O vacancy with added 2 H near the interface of SiO2 on the polar faces of 4H-SiC, 3.1 Å into the amorphous SiO2 from interface 1, the Si face, (0001), of 4H-SiC against SiO2 by HSE (remark: one site in one model; its depth differs with its charge; this method missed its lab check) → (+2/0) charge transition level above the VBM of 4H-SiC 0.76 eV